DFT results

O3 Sr1 Ti1 (Pm-3m), mode I cleavage on (100), cubic perovskite structure, cut between atomic planes 1.95 Å apart, with Sr and O outermost on one side and Ti and O on the other
functional: HSE06 on r²SCAN geometries
remark: not checked against measurements; in r2SCAN the structure is unstable, or nearly so, even before it's strained; may depend on the slab's thickness
relaxed work of separation W_sep in the 1×1 surface cell (both surfaces combined): 2.24 J/m^2

β-Si3N4(0001) with 6.0 NH2 and 6.0 NH per nm², band of the wag of NH2 bonded to Hf and Si (the lower in wavenumber of 2 such; one mode per cell) at the reacting site after the step N-HfCl3* + NH3 → N-HfCl2(NH2)* + HCl (earlier: HfCl4 binds at N-H and loses Cl as HCl), 1.5 nm² cell
functional: rev-vdW-DF2
remark: such values missed their lab check in r2SCAN+rVV10; the product may have lower forms
harmonic normal-mode frequency: 849 cm^-1

free pair of neutral neon and technetium atoms, CM-frame energies, classical scattering off the repulsive wall of the lowest electronic state found
functional: scalar-relativistic ωB97M-V
remark: not checked against measurements
momentum-transfer cross section at 100 eV: 3.12 Å²
momentum-transfer cross section at 300 eV: 1.78 Å²
momentum-transfer cross section at 1000 eV: 0.908 Å²
momentum-transfer cross section at 3000 eV: 0.424 Å²

free pair of neutral neon and sulfur atoms, head-on impact, CM-frame energies, lowest electronic state obtained
functional: scalar-relativistic Hartree-Fock
remark: not checked against measurements
minimum approach distance at an energy of 1 eV: 2.134 Å
minimum approach distance at an energy of 3 eV: 1.796 Å
minimum approach distance at an energy of 10 eV: 1.301 Å
minimum approach distance at an energy of 30 eV: 1.023 Å
minimum approach distance at an energy of 100 eV: 0.776 Å
minimum approach distance at an energy of 300 eV: 0.578 Å

clean germanium (001) 2×1 surface under an equibiaxial in-plane strain of −3.0%, neutral As atom on Ge's site, lateral cell area of 1.20 nm²
functional: r²SCAN+rVV10
average bond length between As in the outermost atomic layer and its host neighbors: 2.50 Å
avg. As-host bond length (As in atomic layer 2): 2.48 Å
mean length of the As atom's bonds to the host (in the third atomic layer (between the dimer rows)): 2.48 Å
mean length of the As atom's bonds to the host (in the third atomic layer (under a dimer row)): 2.46 Å
mean length of the As atom's bonds to the host (in the fourth atomic layer (between the dimer rows)): 2.49 Å
mean length of the As atom's bonds to the host (in the fourth atomic layer (under a dimer row)): 2.45 Å

Mo(110) surface with a 1/2 ML (2×1) oxygen overlayer in threefold sites, O atom (bonded to H and C; donating an H bond to O) of intact adsorbed acetylacetone (enol), areal coverage of 0.89 per square nanometer
functional: r²SCAN ΔSCF on r²SCAN+rVV10 geometries
remark: not checked against measurements; at best metastable, as a reacted form is lower
core-level O 1s binding-energy shift (relative to O bonded to H and C in gaseous Hacac, after adding the adsorbate-free surface's work function): -0.77 eV
initial-state part of the O 1s shift (relative to O bonded to H and C in gaseous Hacac, after adding the adsorbate-free surface's work function): 1.67 eV
final-state (screening) part of the O 1s shift (relative to O bonded to H and C in gaseous Hacac, after adding the adsorbate-free surface's work function): -2.44 eV

gas-phase reaction Mo(cyclo[CH2CHCHCHCHCHCH])(CO)2 + C6H5OH → MoH(cyclo[CH2CHCHCHCHCHCH])(OC6H5)(CO)2, second reactant: a molecular model of a phenolic hydroxyl; surface modeled: an oxidised carbon mask, or a resist
functional: ωB97M-V//ωB97X-D3(BJ)
remark: not checked against measurements; a species has a lower, rearranged form
ΔH of reaction at 298 K: -71.6 kJ mol⁻¹
Gibbs free energy of the products relative to the reactants at 100 °C and 1 bar: 0.6 kJ mol⁻¹
Gibbs free energy of the products relative to the reactants at 200 °C and 1 bar: 21.1 kJ mol⁻¹
Gibbs free energy of the products relative to the reactants at 300 °C and 1 bar: 41.6 kJ mol⁻¹
Gibbs free energy of the products relative to the reactants at 400 °C and 1 bar: 62.0 kJ mol⁻¹

[MoOF2(OH)3]²⁻ in aqueous solution, oct., spin mult. 2
functional: B3LYP-D4/C-PCM with no outer waters
highest vibrational wavenumber in the harmonic approximation: 3805 cm^-1

amorphous InGaZnO4 of low density (5.24 g/cm³), Zn atom (bonded to 4 O; 2.52 Å from the defect) at interstitial H (charge +1; as a hydroxyl; nearest metals Zn at 2.5 Å, Zn at 2.5 Å, In at 2.8 Å, In at 2.8 Å and Ga at 2.9 Å)
functional: DFT-r2SCAN
remark: such values missed their lab check; a learned potential made the glass; includes a lasting rearrangement of the glass
⁶⁷Zn quadrupole coupling C_Q (eQV_zz/h): 28.5 MHz
electric-field-gradient (EFG) asymmetry η: 0.42

layered hexagonal AlN alloyed with Gd (33.3% of the cation sublattice), flat layers imposed, on a wurtzite-phase (0001) template at 0% epitaxial strain, single quasirandom Al32Gd16N48 supercell
functional: DFT-r2SCAN
remark: not checked against measurements
energy above the wurtzite film: 370.1 meV per formula unit

half-Heusler MgPdSb
functional: DFT-PBEsol
remark: not checked against measurements
squared intraband plasma frequency in energy units, ħ²ω_p²: 38.6 eV²

Co_3 cluster on the clean MgO(100) surface, most stable 3D or vertical isomer
functional: r²SCAN+rVV10
r_min(Co-Co) within the cluster: 2.19 Å
d_min(O_surf): 1.88 Å
cluster charge by Bader (QTAIM) partitioning: -0.24 e
net spin magnetization of the cluster by Hirshfeld partitioning: 5.2 Bohr magnetons
adhesion energy relative to the free cluster frozen in its supported geometry (positive = bound): 2.71 eV

freestanding (001)-oriented Hf0.5Zr0.5O2 thin film 6 cation layers thick, cut from the ferroelectric orthorhombic Pca2_1 phase, polar axis c, Hf and Zr in alternate planes, 1×2 cell, with 2 × (OH⁻ added on the positive face and H⁺ added on the negative face), doped with 2 La for Hf and 1 O vacancy per 53 Å² cell, dopants in the outermost cation layer at the polarization's negative face
functional: one-shot HSE06 on r²SCAN+rVV10 orbitals and geometries
remark: not checked against measurements
solution energy (hexagonal La2O3 consumed, monoclinic HfO2 formed): -0.803 eV per La

RuAl(110) (clean surface), Cl atom (bonded to W) of intact adsorbed WOCl4, areal coverage of 1.00 per square nanometer
functional: RPBE ΔSCF on r²SCAN+rVV10 geometries
remark: not checked against measurements; at best metastable, as a reacted form is lower; a charge-transfer final state, so the main line may lie higher
Cl 2p3/2 BE shift (after adding the work function of the surface without adsorbates, reference: Cl attached to W in WOCl4 vapor): -3.33 eV

hydrogen interstitial close to the amorphous HfO2/amorphous In3GaZn2O8 interface, d = 0.6 Å from interface 1 into a-HfO2, bonding: 1 O (q = +1), 2 Hf + 1 Zn (q = -1)
functional: DFT-HSE06
remark: one site in one model; one charge is only metastable; this method missed its lab check
Fermi level above the amorphous In3GaZn2O8 VBM at which charge states +1 and 0 have equal formation energy: 4.88 eV
depth of the (+1/0) defect level below the conduction band edge of amorphous In3GaZn2O8: -2.62 eV
Fermi level above the amorphous HfO2 VBM at which charge states +1 and 0 have equal formation energy: 5.30 eV
depth of the (+1/0) defect level below the conduction band edge of amorphous HfO2: 0.25 eV
Fermi level above the amorphous In3GaZn2O8 VBM at which charge states +1 and -1 have equal formation energy: 3.14 eV
depth of the (+1/-1) defect level below the conduction band edge of amorphous In3GaZn2O8: -0.88 eV

molecular N2 at an interstitial site in a-In-Ga-O (In:Ga atomic ratio 1:5), Q = 0, molecular N2 configuration, N–metal coordination number 0 for both atoms
functional: DFT-r2SCAN
remark: a learned potential made the glass
internuclear separation of the bonded N–N pair: 1.096 Å
ω_max of the defect (harmonic, host fixed): 2366 cm^-1
average net Bader charge on that N: -0.04 e

Al12 W1 (Im-3), cell and coordinates from the r²SCAN meta-GGA
functional: r²SCAN with spin–orbit coupling + Boltzmann transport with a constant mean free path
remark: the same calculation in r2SCAN missed its lab check
295 K ordinary Hall coeff. (low field, − for electrons, + for holes): -6.30 ×10⁻¹⁰ m³/C

gaseous AlH2(iBu), name: dihydrido(isobutyl)aluminium
functional: binary-encounter-Bethe (BEB) theory on Hartree-Fock orbitals with an ωB97M-V threshold
remark: not checked against measurements
Maxwellian electron-impact ionization rate coefficient at Te = 2 eV: 3.2e-16 m³/s
Maxwellian electron-impact ionization rate coefficient at Te = 3 eV: 2.8e-15 m³/s
Maxwellian electron-impact ionization rate coefficient at Te = 5 eV: 1.9e-14 m³/s
Maxwellian electron-impact ionization rate coefficient at Te = 10 eV: 1e-13 m³/s

transformation of CH3C(O)OOH plus SiH(OH)(SiH3)2 into CH3COOH plus SiH(OH)(SiH3)(OSiH3) under aqueous conditions, non-ionized species at 1 mol·L⁻¹ in pure water, solvent not modeled explicitly
functional: LC-ωPBE-D3(BJ)/SMD//B3LYP-D4
remark: checked against only a few measurements
ΔG_rxn at 25 °C: -520.6 kJ mol⁻¹

gaseous CH2SH, name: sulfanylmethyl radical
functional: PBE0-D3(BJ)//ωB97X-D3(BJ)
remark: this method's mean absolute error is over its lab check's limit
electron affinity E(optimized neutral) − E(optimized anion): 0.45 eV

an isolated pair of neutral Y and Hf atoms, lowest electronic state found, relative to the separate atoms
functional: scalar-relativistic LDA
remark: not checked against measurements
interatomic potential energy U(r) at r = 0.8 Å: 569.2 eV
interatomic potential energy U(r) at r = 0.9 Å: 348.2 eV
interatomic potential energy U(r) at r = 1 Å: 216.2 eV

amorphous SiO2 with 4.1 OH per nm², W(CO)6 adsorbed on a full inhibitor layer of (dimethylamino)trimethylsilane (bound by SiMe3(NMe2) + H* → SiC3H9* + C2H7N; 2.8 per nm²), 1.45 nm² cell
functional: transition-state theory on r²SCAN+rVV10
remark: not checked against measurements; one patch of a glass that a learned potential made; the slab has a lower form; with estimated vibrations
Arrhenius activation energy for molecular desorption (250 °C): 0.44 eV
base-10 logarithm of the Arrhenius A factor for non-dissociative desorption in s⁻¹ at 250 °C: 16.5
log10 k_des (k_des in s⁻¹) for desorption of the intact molecule at 150 °C: 11.3
log10 k_des (k_des in s⁻¹) for desorption of the intact molecule at 250 °C: 12.3
log10 k_des (k_des in s⁻¹) for desorption of the intact molecule at 350 °C: 13.0

As1 In4 P3 (P-43m), Ta_i, alloy with an ordered atomic arrangement
functional: DD-RSH-CAM + a hydrogenic model with r²SCAN's band mass
remark: a lower state may be missing; spin-orbit coupling matters here, and is left out; less sure for a partly filled d or f shell; this method missed its lab check
trap level Et − Ev (+/0): 1.18 eV
trap depth Ec − Et (+/0): 0.00 eV

Al3Zr (I4/mmm), Mg on Zr's site, D023 structure
functional: RPBE + defect scattering theory
remark: not checked against measurements
average residual resistivity per at.% over crystal directions, dilute limit: 32.2 μΩ cm per at.%